Crystal, Symmetry, Case, Functional, Remark, Result
Fe2PtPd, P4/mmm, spins ferromagnetic, r²SCAN, -, density of states within about 0.4 eV of the Fermi level 0.573 states/eV per atom; spin polarisation near the Fermi level -55.69 %; largest spin moment on one atom 3.322 μB
ordered Sn0.25Ge1.75C, P3m1, -, GFN1-xTB (tight binding), -, density of states within about 0.4 eV of the Fermi level 0.104 states/eV per atom
VMgPCl, P4/mmm, -, LDA (VWN), doubtful, density of states within about 0.4 eV of the Fermi level 0.762 states/eV per atom
Hf4S3Se3Te2, Pm, -, LDA, -, density of states within about 0.4 eV of the Fermi level 0.180 states/eV per atom
ordered W0.375Mo0.625N, P-6m2, -, r2SCAN+rVV10, -, density of states within about 0.4 eV of the Fermi level 0.364 states/eV per atom
NiSrO2, Pnma, -, PBE, -, density of states within about 0.4 eV of the Fermi level 0.456 states/eV per atom; spin polarisation near the Fermi level -40.17 %; largest spin moment on one atom 1.105 μB
Sn4Na9, Cmcm, ε_biax = +1% in the (001) plane, r²SCAN, -, "density of states within about 0.4 eV of the Fermi level 0.282 states/eV per atom; energy relative to the unstrained cell 1.007 meV/atom; mean in-plane stress, positive in tension 0.567 GPa"
Ni2PtFe, P2/m, ε_biax = +0.75% in the (010) plane, PBEsol, -, "density of states within about 0.4 eV of the Fermi level 0.952 states/eV per atom; spin polarisation near the Fermi level -49.82 %; largest spin moment on one atom 2.960 μB; energy relative to the unstrained cell 0.932 meV/atom; mean in-plane stress, positive in tension 1.857 GPa"
In3Ag2Au3Pd4, P-3m1, at 12 GPa, PBEsol, -, density of states within about 0.4 eV of the Fermi level 0.313 states/eV per atom
Ge2V2Te5, P-3m1, "P-3m1 configuration, 0% heteroatomic pairs", rVV10, doubtful, density of states within about 0.4 eV of the Fermi level 0.756 states/eV per atom; spin polarisation near the Fermi level 63.42 %
PbSi11, P3m1, -, r2SCAN+SOC, doubtful, density of states within about 0.4 eV of the Fermi level 0.080 states/eV per atom
Co7Hf4Ge6, Im-3m, -, PBE, -, density of states within about 0.4 eV of the Fermi level 0.428 states/eV per atom